First-principles data

## a single Au adatom at a close-packed step of Mo(110)
transition-state theory on RPBE with r2SCAN+rVV10's prefactor results
remark: the same calculation in r2SCAN+rVV10 missed its lab check on barriers
hopping rate per path for step descent at 25 °C: 3.3e+08 s⁻¹
hopping rate per path for step descent at 100 °C: 1.6e+09 s⁻¹
hopping rate per path for step descent at 250 °C: 9.8e+09 s⁻¹
hopping rate per path for step descent at 400 °C: 2.7e+10 s⁻¹

## single Ru adatom at a close-packed step of Rh(100)
transition-state theory on RPBE with PBEsol's prefactor results
remark: the same calculation in r2SCAN+rVV10 missed its lab check on barriers; functionals disagree on its spin
hopping rate per path for step descent at 25 °C: 5.4e-10 s⁻¹
hopping rate per path for step descent at 100 °C: 1.3e-05 s⁻¹
hopping rate per path for step descent at 250 °C: 1.2 s⁻¹
hopping rate per path for step descent at 400 °C: 720 s⁻¹

## Ir/Ir(111), single adatom at a B-type step with alternating Ir and Ge edge atoms
transition-state theory on PBEsol with r2SCAN+rVV10's prefactor results
remark: the same calculation in r2SCAN+rVV10 missed its lab check on barriers; the adatom is metastable, as it's lower once it enters or rearranges the surface; the added element's arrangement is assumed
hopping rate per path for step descent at 25 °C: 0.96 s⁻¹
hopping rate per path for step descent at 100 °C: 290 s⁻¹
hopping rate per path for step descent at 250 °C: 200000 s⁻¹
hopping rate per path for step descent at 400 °C: 7.3e+06 s⁻¹

## single Co adatom at a type-A step edge (square microfacet) of Al(111)
transition-state theory on RPBE with r2SCAN+rVV10's prefactor results
remark: the same calculation in r2SCAN+rVV10 missed its lab check on barriers; the adatom is metastable, as it's lower once it enters or rearranges the surface
hopping rate per path for step descent at 25 °C: 0.082 s⁻¹
hopping rate per path for step descent at 100 °C: 44 s⁻¹
hopping rate per path for step descent at 250 °C: 58000 s⁻¹
hopping rate per path for step descent at 400 °C: 3.1e+06 s⁻¹

## single adsorbed Ru atom at a B step on Ru(0001) with a triangular microfacet and an ordered Co in every third edge site
transition-state theory on r2SCAN+rVV10 with PBEsol's prefactor results
remark: this method missed its lab check on barriers; the program warned about an electronic state; functionals disagree on its spin; the added element's arrangement is assumed
hopping rate per path for step descent at 25 °C: 0.66 s⁻¹
hopping rate per path for step descent at 100 °C: 220 s⁻¹
hopping rate per path for step descent at 250 °C: 170000 s⁻¹
hopping rate per path for step descent at 400 °C: 6.7e+06 s⁻¹

## single Pt adatom at an A-type step on Pt(111)
transition-state theory on PBEsol results
remark: the same calculation in r2SCAN+rVV10 missed its lab check on barriers
hopping rate per path for step descent at 25 °C: 29000 s⁻¹
hopping rate per path for step descent at 100 °C: 1.1e+06 s⁻¹
hopping rate per path for step descent at 250 °C: 6.5e+07 s⁻¹
hopping rate per path for step descent at 400 °C: 6.3e+08 s⁻¹

## a single Au adatom at an A step (with a square microfacet) of Ni(111)
transition-state theory on r2SCAN+rVV10 with RPBE's prefactor results
remark: this method missed its lab check on barriers
hopping rate per path for step descent at 25 °C: 32000 s⁻¹
hopping rate per path for step descent at 100 °C: 1e+06 s⁻¹
hopping rate per path for step descent at 250 °C: 5.3e+07 s⁻¹
hopping rate per path for step descent at 400 °C: 4.8e+08 s⁻¹

## single Cu adatom at an A-type step on Cu(111) with 50% Ag in the edge row, at every other site
transition-state theory on PBEsol with r2SCAN+rVV10's prefactor results
remark: the same calculation in r2SCAN+rVV10 missed its lab check on barriers; the added element's arrangement is assumed
hopping rate per path for step descent at 25 °C: 0.12 s⁻¹
hopping rate per path for step descent at 100 °C: 58 s⁻¹
hopping rate per path for step descent at 250 °C: 66000 s⁻¹
hopping rate per path for step descent at 400 °C: 3.3e+06 s⁻¹

## a single Cu adatom at a close-packed step of W(110)
transition-state theory on RPBE with r2SCAN+rVV10's prefactor results
remark: the same calculation in r2SCAN+rVV10 missed its lab check on barriers
hopping rate per path for step descent at 25 °C: 410000 s⁻¹
hopping rate per path for step descent at 100 °C: 7.8e+06 s⁻¹
hopping rate per path for step descent at 250 °C: 2.3e+08 s⁻¹
hopping rate per path for step descent at 400 °C: 1.5e+09 s⁻¹